{"compound": "Ba2RhF8", "space_group": "C2/m, #12", "method": "HSE06 hybrid DFT", "calculated minimum direct energy gap [eV]": 2.36}